First-principles data

r2SCAN+rVV10 gives monoclinic CsAcSnSe3 in P2_1/m, no. 11 a V/N of 39 Å³/atom.
r2SCAN+rVV10 predicts that rhombohedral ordered Sr0.25Ca0.75Br2 in R-3m, no. 166 has a theoretical band gap E_g of 4.9 eV.
r2SCAN+rVV10 gives monoclinic C19H16O in Cc, no. 9 a m_e* along b of 1.0 m0 and an electron effective mass along c of 2.4 m0.
r2SCAN gives Y3MgCu4 in R-3m an ε′(633 nm) of -2.9 and a dielectric loss factor ε″ at 633 nm wavelength of 9.8.